DFT results

Within r2SCAN with a full core hole, an O atom (neighbours Ga at 1.83 Å (which has 4 O), In at 2.19 Å (6 O), In at 2.21 Å (6 O)) in a-InGaZnO4 at a low density of 5.53 g/cm³ (no defects, quench no. 3, restructured to lower energy, spectral broadening 1 eV, energy calibration based on the experimental peak position of ZnO) (remark: not checked against measurements; a learned potential made the glass) is found to have a peak cross-section of the O K-edge absorption (1st of 2 peaks) of 1.14 Mb and a peak cross-section of the O K-edge absorption (2nd of 2 peaks) of 0.78 Mb.
Within harmonic transition-state theory on rev-vdW-DF2, splitting of chemisorbed C2H5 into adsorbed C2H4 and a hydrogen adatom on Si-terminated MoSi2(112) with the tetragonal structure (remark: this method missed its lab check on barriers) is found to have a log10 of the forward rate constant in s⁻¹ (200 °C) of -5.0, a log10 of the forward rate constant in s⁻¹ (300 °C) of -1.9, a log10 of the forward rate constant in s⁻¹ (400 °C) of 0.3 and a log10 of the backward rate constant in s⁻¹ (300 °C, per site at unit coverages) of 0.8.
Cr on Hf's site in HfZrO4 in Pc (an ordered alloy, in its lowest form at each charge) was studied in DFT-r2SCAN (remark: not checked against measurements), where its transition level above valence band (-1/-2) equals 3.75 eV, its pressure coefficient of the transition level's height above the valence band (-1/-2) equals 23 meV/GPa and its pressure coefficient of the transition level's depth below the conduction band (-1/-2) equals -10 meV/GPa.
Within r2SCAN+rVV10, tetragonal (P42/nmc) Hf0.5Zr0.5O2:Al with Al at a cation-site fraction of 6.25% and compensating V_O at an O-site fraction of 1.56% (on a (111) polar-phase template at +3% epitaxial strain, in its own energetically favored orientation, one Hf15Zr15Al2O63 quasirandom configuration) (remark: the tetragonal cell is distorted, and is tetragonal only on average) is found to have an effective coordination number of Al of 4.5, a mean bond length of Al of 1.863 Å, an effective coordination number of Hf of 5.9, a mean bond length of Hf of 2.099 Å, an effective coordination number of Zr of 6.7 and a mean bond length of Zr of 2.159 Å.
Within PBEsol + Boltzmann transport with a constant mean free path, B2 HfRu in Pm-3m (r2SCAN structure) (remark: the same calculation in r2SCAN missed its lab check) is found to have an ordinary weak-field Hall coefficient at 295 K (negative if electron-like) of 2.25 ×10⁻¹⁰ m³/C.
the gas-phase dissociative ionization e⁻ + SnF(OH)3 → SnF(OH)2 + OH⁺ + 2 e⁻ was studied in r2SCAN-D4//ωB97X-D3(BJ) (remark: not checked against measurements), where its thermochemical threshold energy at 0 K equals 16.50 eV.
Within r2SCAN-D4//ωB97X-D3(BJ), an intermediate of the gas-phase reaction Hf(N(CH3)2)3Cp + cyclo[OSiH2OSiH2] → Hf(OSiH2OSiH2N(CH3)2)(N(CH3)2)2Cp (singlet, with both the old and the new bonds; second reactant: a molecular model of a siloxane ring of two Si; surface modeled: silica) (remark: not checked against measurements) is found to have an enthalpy at 298 K relative to the separated reactants of -111.3 kJ/mol.
Within RPBE//r2SCAN+rVV10, the reaction NH3(g) → N(surface) + 3/2 H2(g) on RuAl(110) slab, initially bare, with N surface coverage of 4.0 atoms per square nanometre (cell area 1.00 nm²) (remark: r2SCAN+rVV10 missed its lab check; r2SCAN+rVV10's magnetism here may be an artefact) is found to have a mean reaction energy (from zero up to this coverage) of 0.47 eV.
La-doped monoclinic Hf0.75Zr0.25O2 (P21/c) with La on 12.5% of cation sites and charge-compensating vacancies on 3.12% of O sites (zero pressure, one Hf21Zr7La4O62 SQS) was studied in r2SCAN+rVV10 (remark: not checked against measurements), where its shortest edge of the pseudocubic cell equals 5.185 Å, its middle edge of the pseudocubic cell equals 5.241 Å and its longest edge of the pseudocubic cell equals 5.331 Å.
polar orthorhombic (Pca21) Hf0.5Zr0.5O2 with La on 12.5% of the cation sites, Ce on 6.25% of the cation sites and compensating vacancies on 3.12% of the O sites (stress-free, one quasi-random Hf13Zr13La4Ce2O62 cell) was studied in DFT-r2SCAN (remark: the polar phase is strongly distorted), where its mean static permittivity (at fixed strain) equals 27.7, its static permittivity along the long axis a (at fixed strain) equals 24.3, its static permittivity along b (at fixed strain) equals 28.3 and its static permittivity along the polar axis c (at fixed strain) equals 30.5.
Substitutional Fe on the Al site in AlSb (optimal growth conditions for doping, Fe at -0.1 eV and Al at -0.48 eV on a chemical-potential scale where the pure elements are 0) was studied in r2SCAN+rVV10 with HSE06 band edges (remark: the defect may not keep this charge in a larger cell; not checked against measurements), where its formation energy with Fermi level at valence band top (charge +1) equals 1.54 eV.
Within one-shot HSE06 on r2SCAN+rVV10 orbitals and geometries, an antipolar Pbca HfO2 (201) slab in vacuum (7 cation layers) (Miller indices referred to a 10.0 × 5.2 × 5.0 Å cell, clean surface) (remark: this method missed its lab check; the k-mesh can miss a band edge) is found to have an ionisation energy (from the bulk band edge, mean of both faces) of 7.27 eV.
Within DFT-HSE06, interstitial B in monoclinic YAl3N4 in Cm, monoclinic (alloy with ordered site occupancies) is found to have a distance from the B atom to its nearest neighbour, N (charge +1) of 1.29 Å, a distance from the B atom to its nearest neighbour, N (charge 0) of 1.36 Å, a distance from the B atom to its nearest neighbour, N (charge -1) of 1.42 Å and a distance from the B atom to its nearest neighbour, N (charge -2) of 1.44 Å.
P on Al's site in wurtzite AlN in P63mc (charge +1, spin 1/2, about Cs symmetry, nucleus: N with 1 P at 1.75 Å and 3 Al at 1.93 to 1.96 Å, 1.75 Å from the atom with the most spin) was studied in DFT-HSE06 (remark: this charge is never the stable one), where its principal ¹⁴N hyperfine value (smallest in size) equals 46.2 MHz, its principal ¹⁴N hyperfine value (middle in size) equals 46.4 MHz, its principal ¹⁴N hyperfine value (largest in size) equals 55.9 MHz and its core-polarization part of the isotropic ¹⁴N hyperfine coupling equals -2.09 MHz.
Within ωB97X-D3(BJ), gaseous ZrCl2(OH)⁺ (singlet, cation of: dichloro(hydroxo)zirconium) is found to have a Zr-Cl distance (center to ligand) of 2.266 Å, a Zr-O distance of 1.843 Å, a Cl-Zr-Cl angle of 111 degrees and a Cl-Zr-O angle of 111 degrees.
benzene adsorbed on α-quartz SiO2(0001) with 9.7 geminal silanols per nm² (associative (non-dissociative) adsorption at 0.70 nm⁻²) was studied in HSE06-D3//r2SCAN+rVV10 (remark: the same calculation in r2SCAN+rVV10 missed its lab check), where its adsorption energy (negative if bound) equals -0.37 eV.